We ran r2SCAN on r2SCAN+rVV10 geometries on the reaction Si-H + H2O → Si-OH + H2 of one molecule with one Si-H bond in a-SiC:H (42 at.% H, Si$_{40}$C$_{44}$H$_{60}$) (at one bond of length 1.49 Å chosen for a low saddle-point energy, nearest-neighbour distances of the attacked Si 1.49 Å (H) and 1.85, 1.93, 1.97 Å (C), leaving H coordinated to 1 Si) (remark: barely checked against measurements; the glass is a bond-switching model; probably about 0.2 eV too low, to judge by coupled cluster on molecules) and found that its E$_{TS}$ (vs. free gas + empty glass) is 1.37 eV and its transition-state energy above the molecule's lowest state beside the bond is 1.44 eV.